[G0W0@ωB97X-D3(BJ)//ωB97X-D3(BJ)] gaseous SeMe(NCO), name: (isocyanato)(methyl)selenium (remark: not checked against measurements): E_B of occupied level 10 (numbered from the HOMO, degenerate levels grouped) = 21.7 eV, E_B of occupied level 11 (numbered from the HOMO, degenerate levels grouped) = 24.7 eV, E_B of occupied level 12 (numbered from the HOMO, degenerate levels grouped) = 29.2 eV, E_B of occupied level 13 (numbered from the HOMO, degenerate levels grouped) = 33.9 eV
[r2SCAN+rVV10] pristine rutile GeO2(110) after adsorption of 2.8 HCl/nm², cell area 1.07 nm² (remark: sensitive to the slab's thickness): vacuum level shift relative to the unmodified surface, referenced to the electrostatic potential deep in the slab = -0.25 eV
[harmonic transition-state theory on rev-vdW-DF2] dissociation of adsorbed Al(N(CH3)2)2(EtCp) into Al(N(CH3)2)(EtCp) and N(CH3)2, both adsorbed, on Al-terminated Ni2Al3(10-11) (remark: this method missed its lab check on barriers; an adsorbate's ring lies on the surface, and has nearly left its metal; the barrier may be far too high, as the path may not begin at the reactant's lowest pose): log10(k_1/s⁻¹), forward step, T = 200 °C = 5.0, log10(k_1/s⁻¹), forward step, T = 300 °C = 6.5, log10(k_1/s⁻¹), forward step, T = 400 °C = 7.6
[optB88-vdW//rev-vdW-DF2] MoO2F2(ads) → MoOF2(ads) + O(ads) on Mo(110) at a CO precoverage of 10.7 nm⁻², A = 1.12 nm² (remark: the same calculation in rev-vdW-DF2 missed its lab check on clean surfaces' barriers; the layer rearranges into a higher form than its reference, and a lower one may exist; the clean surface was searched harder than the layer): ΔE_a,app (covered − clean), with gas-phase reference states = 2.77 eV
[r2SCAN] a-InZnO (In:Zn = 1:2), O atom (bonded to 1 In and 2 Zn; to 2 In and 2 Zn without the defect; 3.00 Å from the defect) at an O vacancy holding one H (charge -1; as H on metal; the missing O was bonded to 4 Zn; nearest metals Zn at 1.7 Å, Zn at 1.7 Å, Zn at 1.9 Å, Zn at 2.3 Å and Zn at 3.2 Å) (remark: such values missed their lab check; a learned potential made the glass; it may ionize in a larger cell; metals trap two of the electrons, and in HSE06 such forms are almost never as stable as charge +1): ¹⁷O C_Q = -2.53 MHz, asymmetry parameter of the nuclear quadrupole interaction = 0.53
[r2SCAN] amorphous In-Ga-Zn oxide (In:Ga:Zn = 2:3:1), Ga atom (bonded to 5 O; 3.40 Å from the defect) at an O vacancy (charge +2; the missing O was bonded to 2 In, 1 Ga and 1 Zn; nearest metals In at 2.3 Å, Zn at 2.3 Å, In at 2.9 Å, Ga at 2.9 Å and Ga at 3.4 Å) (remark: such values missed their lab check; a learned potential made the glass): quadrupole interaction constant C_Q of the ⁷¹Ga nucleus = -12.2 MHz, asymmetry parameter of the nuclear quadrupole interaction = 0.58
[r2SCAN] wurtzite GaN in P63mc, Mn on Ga's site next to P on N's site, charge 0, C3v symmetry, local vibrational mode: the 2nd highest of 2, 2-fold degenerate, in a phonon gap: KE(defect P)/KE(mode) = 0.73, largest single-atom fractional contribution to the mode kinetic energy among the 3 Ga neighbors 2.23 Å away from the P of the defect = 0.08, 2nd highest kinetic energy distribution (KED) fraction among the 3 gallium atoms 2.23 Å from the defect's phosphorus = 0.08, kinetic energy fraction of the mode localised on the 3rd largest contributor of the 3 Ga neighbours at 2.23 Å from the defect P = 0.08
[HSE06 on r2SCAN geometries] In-Ga-Zn oxide (amorphous, 2:1:1 metal atomic ratio), H atom (neighbours In at 2.02 Å (which has 5 O), Zn at 2.02 Å (3 O), In at 2.09 Å (4 O); nearest O at 2.43 and 2.54 Å) at an O vacancy with one H 2.0 Å away (charge 0; as H on metal; the missing O was bonded to 2 In and 2 Zn; the metals nearest to the vacant site are In at 2.1 Å, In at 2.2 Å, Zn at 2.2 Å, Zn at 2.4 Å and Zn at 3.4 Å) (remark: not checked against measurements; a learned potential made the glass; it may ionize in a larger cell; this form is never the stable one in HSE06): A_iso(¹H) = 52.8 MHz, ¹H hyperfine interaction along the principal axis of weakest coupling = 49.3 MHz, ¹H HFCC (intermediate-magnitude principal component) = 50.0 MHz, principal value of A(¹H) with the largest magnitude = 59.1 MHz
[HISS] Si, S–Se defect pair (S_Si–Se_Si), net magnetization 1 μB (q = +1), 0 μB (q = 0) (remark: depends on the cell's size; such values missed their lab check): Franck–Condon relaxation energy in charge state +1 after a vertical transition from charge state 0 = 0.01 eV, Huang–Rhys S of the final charge state +1 after a vertical transition at the geometry of charge state 0 = 0.53, effective phonon energy ħΩ in charge state +1, along the +1/0 configuration coordinate = 25 meV, Franck–Condon relaxation energy in charge state 0 after a vertical transition from charge state +1 = 0.01 eV, Huang–Rhys S of the final charge state 0 after a vertical transition at the geometry of charge state +1 = 0.52, effective phonon energy ħΩ in charge state 0, along the +1/0 configuration coordinate = 24 meV
[transition-state theory on r2SCAN+rVV10] V adatom on bare TaC(100) (remark: this method missed its lab check on barriers): hop frequency per pathway in the easiest direction at 25 °C = 1.8e+07 s⁻¹, hop frequency per pathway in the easiest direction at 100 °C = 1.5e+08 s⁻¹, hop frequency per pathway in the easiest direction at 250 °C = 1.7e+09 s⁻¹, hop frequency per pathway in the easiest direction at 400 °C = 6.3e+09 s⁻¹
[r2SCAN on r2SCAN+rVV10 geometries] unsupported 4-cation-layer (101) slab cleaved from ferroelectric o-HfO2 (Pca21), c-axis polarization, per 36 Å² cell: 1 extra F⁻ on the positive side, 1 F in place of O on the negative side (remark: not checked against measurements; the bare film is only metastable): surface charge-pair formation energy E_f with respect to the clean film (per pair, HF in, H2O out, favorable if negative) = -3.755 eV
[r2SCAN with HSE06 band edges] zinc blende Ge0.5Si0.5 in F-43m, Rh incorporated on the Si sublattice (Rh_Si) (remark: unreliable, as a larger cell changes the relaxation energy greatly): reorganization energy for electron capture by the q = +1 defect = 0.14 eV